1. Pt2CuAg (space group R3m): DFT (r2SCAN) unscreened plasma energy of the conduction electrons 6.95 eV, smallest principal value of unscreened ħω_p 4.89 eV, lowest-energy plasmon 23.27 eV, localized surface plasmon resonance quality factor −ε$_1$/ε$_2$ at 633 nm 0.57, opaque-surface solar absorptance α$_{sol}$ 30 %, luminous transmittance of a 10 nm thick film 27 %
2. Nb6AlTe (space group Pm-3): DFT (r2SCAN) unscreened plasma energy of the conduction electrons 2.94 eV, lowest-energy plasmon 20.14 eV, opaque-surface solar absorptance α$_{sol}$ 38 %, luminous transmittance of a 10 nm thick film 17 %, average interband ε₂ between 800 and 2500 nm 55